Calculations on a N_{O} center in monoclinic HfO₂ (charge +2, spin 1/2, on the O site with 3 Hf at a mean 2.08 Å, about C1 symmetry, nucleus: O with 3 Hf at 2.05 to 2.11 Å, 2.71 Å from the atom with the most spin) with DD-PBE0 on HSE06 geometries yield an isotropic ¹⁷O hyperfine coupling a of -8.60 MHz, an axial ¹⁷O hyperfine coupling b (A∥ = a + 2b) of -4.92 MHz, a quadrupole coupling eQVzz/h of ¹⁷O of -0.88 MHz and a net spin on the atom (in its Voronoi cell) of 0.028 electrons. Calculations on the Al_{Si}-Cuᵢ complex in low quartz (SiO₂) (charge -1, spin 1/2, about C2 symmetry, nucleus: O with 2 Si at 1.62 Å, 4.59 Å from the atom with the most spin, mean of 2 alike) with HSE06 (remark: this charge is never the stable one) yield an isotropic ¹⁷O hyperfine coupling a of -4.78 MHz, an axial ¹⁷O hyperfine coupling b (A∥ = a + 2b) of -1.22 MHz, a quadrupole coupling eQVzz/h of ¹⁷O of -5.00 MHz, a field-gradient asymmetry η of 0.29, a net spin on the atom (in its Voronoi cell) of 0.007 electrons and a net s spin on the atom (in its PAW sphere) of 0.001 electrons.